Computed values

compound  space group  experimental value  theory  remark  ΔEf [eV per atom]
InAlW2O8  Pmmm  -  r2SCAN  -  -2.17
BiSn2Ag  P21/m  -  PBEsol  -  0.01
TaAs2 (tantalum diarsenide)  I4/mmm  -  optB88-vdW  doubtful: it includes the strain energy of another functional's geometry  -0.12
Cr3Si-type Ta3Si  -  Ta3Si (P42/n): formation enthalpy -154 kJ/mol (298 K)  MS1  -  -0.21
ordered Ba2.5Ca0.5Mg2  P4/mmm  -  AM05  doubtful: it includes the strain energy of another functional's geometry  -0.05
Ga2ZnY3  P-3m1  -  PBEsol  -  -0.57
Cu3Ag  P4/nmm  -  LDA  doubtful: it includes the strain energy of another functional's geometry  0.08
CaPdAlSi2  I-4m2  -  MACE-MPA-0 (machine-learned potential)  -  -0.63